Computed values

Sr6RhSb2 [P-62m], (10-10) face, t_film = 22.5 Å by HSE03 (remark: doubtful: it includes the strain energy of another functional's geometry) → surface energy γ 0.37 J/m²